First-principles data

tetragonal ordered In$_{0.25}$Ga$_{0.75}$P in P-4m2 by r²SCAN+rVV10 (remark: doubtful: it includes the strain energy of another functional's geometry) -> formation enthalpy -0.4 eV atom⁻¹